First-principles data

Within r2SCAN meta-GGA, a neutral Co vacancy in Nb3Mo3CoAl (space group R3) (32-atom cell, from the pure elements) is found to have a defect formation enthalpy ΔH_f of 3.00 eV. A neutral Hg vacancy defect in tetragonal HgTl₂SiTe₄ (space group I4̄2m) (32-atom cell, from the pure elements) was studied in r2SCAN+rVV10, where its defect formation enthalpy ΔH_f equals 1.70 eV. A neutral Ga vacancy defect in orthorhombic AlGa₂YN₄ (space group Pmm2) (32-atom cell, from the pure elements) was studied in DFT (PBEsol), where its defect formation enthalpy ΔH_f equals 6.81 eV. A neutral Ba vacancy defect (site 2 of 2) in trigonal Ru₂Ba₃LiO₉ (space group P3̄m1) (30-atom cell, from the pure elements) was studied in r2SCAN meta-GGA, where its defect formation enthalpy ΔH_f equals 7.88 eV. Neutral interstitial Ga in triclinic Al₂Ga₂In₃As₇ (space group P1) (28-atom cell, from the pure elements) was studied in DFT (PBEsol) (remark: doubtful), where its defect formation enthalpy ΔH_f equals 2.19 eV. Within HSE06 hybrid DFT, a neutral W-on-Nb antisite in Nb3W (space group R-3m) (32-atom cell, Nb-rich) (remark: doubtful: it includes the strain energy of another functional's geometry) is found to have a defect formation enthalpy ΔH_f of -0.05 eV. A neutral In vacancy defect (site 1 of 2) in monoclinic Ga₂In₃Sc₃N₈ (space group C2/m) (48-atom cell, from the pure elements) was studied in N12 (remark: doubtful: it includes the strain energy of another functional's geometry), where its defect formation enthalpy ΔH_f equals 3.72 eV. A neutral W vacancy defect in orthorhombic RhIrMoW (space group Pmmm) (32-atom cell, from the pure elements) was studied in DFT (PBEsol), where its defect formation enthalpy ΔH_f equals 3.29 eV. Within HSE06 hybrid DFT, a neutral Sb vacancy defect (site 2 of 2) in triclinic In₇PAs₄Sb₂ (space group P1) (28-atom cell, from the pure elements) (remark: doubtful: it includes the strain energy of another functional's geometry) is found to have a defect formation enthalpy ΔH_f of 2.55 eV. Within HSE06 hybrid DFT, a neutral La-on-Ag antisite in La4Ag2O (space group I4/mmm) (35-atom cell, from the pure elements) (remark: doubtful: it includes the strain energy of another functional's geometry) is found to have a defect formation enthalpy ΔH_f of 1.65 eV. A neutral Sb-on-P antisite in BaSb2P (space group C2/m) (32-atom cell, from the pure elements) was studied in vdW-DF2 (remark: doubtful: it includes the strain energy of another functional's geometry), where its defect formation enthalpy ΔH_f equals 0.53 eV. Within HSE06 hybrid DFT, a neutral Ti-on-Na antisite defect in monoclinic Ti₆Na₂O₁₃ (space group C2/m) (42-atom cell, from the pure elements) (remark: doubtful: it includes the strain energy of another functional's geometry) is found to have a defect formation enthalpy ΔH_f of 1.35 eV. Within HSE06 hybrid DFT, a neutral Cu-on-Li antisite defect in tetragonal CuSr₂LiO₄ (space group P4/mmm) (32-atom cell, from the pure elements) (remark: doubtful: it includes the strain energy of another functional's geometry) is found to have a defect formation enthalpy ΔH_f of 2.03 eV. A neutral Sc-on-Ga antisite in ScPdGa (space group P-6m2) (36-atom cell, from the pure elements) was studied in SevenNet-0 (machine-learned potential), where its defect formation enthalpy ΔH_f equals 0.78 eV. Within SevenNet-0 (machine-learned potential), a neutral P-on-Zn antisite in Pd5ZnP (space group P4/mmm) (28-atom cell, from the pure elements) is found to have a defect formation enthalpy ΔH_f of 0.63 eV. Within DFT-LDA, neutral interstitial Y in tetragonal ZrYAs (space group I4/mmm) (30-atom cell, from the pure elements) (remark: doubtful: it includes the strain energy of another functional's geometry) is found to have a defect formation enthalpy ΔH_f of 3.68 eV. Within MACE-MPA-0 (machine-learned potential), a neutral O vacancy (site 2 of 6) in CsP2H3O6 (space group P-1) (24-atom cell, from the pure elements) is found to have a defect formation enthalpy ΔH_f of 3.72 eV. A neutral Cu vacancy defect in trigonal Zn₃Cu₂AuHf₃ (space group P31m) (27-atom cell, from the pure elements) was studied in r2SCAN meta-GGA, where its defect formation enthalpy ΔH_f equals 1.91 eV. Within r2SCAN meta-GGA, a neutral Ir vacancy in IrInO4 (space group P2/c) (24-atom cell, from the pure elements) (remark: doubtful) is found to have a defect formation enthalpy ΔH_f of 6.62 eV. Within HSE06 hybrid DFT, a neutral Y-on-Al antisite defect in tetragonal Al₄Nb₂Y (space group I4/mmm) (28-atom cell, from the pure elements) (remark: doubtful: it includes the strain energy of another functional's geometry) is found to have a defect formation enthalpy ΔH_f of 2.80 eV. Within HSE06 hybrid DFT, a neutral Ag-on-Ba antisite in BaAg2GeS4 (space group I222) (32-atom cell, from the pure elements) (remark: doubtful: it includes the strain energy of another functional's geometry) is found to have a defect formation enthalpy ΔH_f of 5.88 eV. Within r2SCAN+rVV10, a neutral Ir vacancy in IrCo2Ni3Si6 (space group Pmm2) (48-atom cell, from the pure elements) (remark: doubtful: it includes the strain energy of another functional's geometry) is found to have a defect formation enthalpy ΔH_f of 1.76 eV. Within HSE06 hybrid DFT, a neutral Tl vacancy defect (site 2 of 2) in rhombohedral InTl₂ScBr₆ (space group R3) (30-atom cell, from the pure elements) (remark: doubtful: it includes the strain energy of another functional's geometry) is found to have a defect formation enthalpy ΔH_f of 1.89 eV. Within r2SCAN meta-GGA, a neutral Mg vacancy defect in monoclinic Zn₉ScMg₂ (space group C2/m) (36-atom cell, from the pure elements) is found to have a defect formation enthalpy ΔH_f of 1.34 eV. Within DFT (PBEsol), a neutral W vacancy defect in orthorhombic Ni₂W (space group Immm) (27-atom cell, Ni-rich) is found to have a defect formation enthalpy ΔH_f of 2.21 eV. A neutral Pt vacancy defect in tetragonal Pt₂CaO₄ (space group P4₂/mmc) (28-atom cell, from the pure elements) was studied in DFT (PBEsol), where its defect formation enthalpy ΔH_f equals 3.54 eV. Within r2SCAN meta-GGA, a neutral Pd vacancy defect in rhombohedral Ga₄PdIr₂Ba (space group R3̄m) (32-atom cell, from the pure elements) (remark: doubtful) is found to have a defect formation enthalpy ΔH_f of 0.79 eV. A neutral Ca vacancy in Ca2Zn7Al (space group P-4m2) (30-atom cell, from the pure elements) was studied in DFT-LDA (remark: doubtful: it includes the strain energy of another functional's geometry), where its defect formation enthalpy ΔH_f equals 3.33 eV. Within r2SCAN-L, a neutral Te vacancy (site 7 of 8) in Ge2BiSb3Te8 (space group Cm) (42-atom cell, from the pure elements) (remark: doubtful: it includes the strain energy of another functional's geometry) is found to have a defect formation enthalpy ΔH_f of 1.25 eV. A neutral W vacancy defect (site 1 of 2) in monoclinic VW₂Ta₅C₈ (space group Cm) (48-atom cell, from the pure elements) was studied in r2SCAN meta-GGA, where its defect formation enthalpy ΔH_f equals 1.75 eV. A neutral Si-on-Sn antisite defect in orthorhombic SnSi₅CGe₅ (space group Pmm2) (48-atom cell, from the pure elements) was studied in r2SCAN meta-GGA, where its defect formation enthalpy ΔH_f equals -0.54 eV. Neutral interstitial Pd in hexagonal SnPd₂Y (space group P6₃/mmc) (32-atom cell, from the pure elements) was studied in r2SCAN+SOC (remark: doubtful: it includes the strain energy of another functional's geometry), where its defect formation enthalpy ΔH_f equals -0.15 eV.